{"compound": "InGaSb2", "space_group": "Pmn21", "system": "(010) surface, 18.0 Å film", "method": "DFT-PBEsol", "surface energy γ [J/m^2]": 0.47}
{"compound": "Ag3Te(0001) surface", "space_group": "P6_3/mmc, no. 194", "system": "t_film = 4.7 Å", "method": "PET-MAD-S 1.6 (machine-learned potential)", "surface energy γ [J/m^2]": 0.59}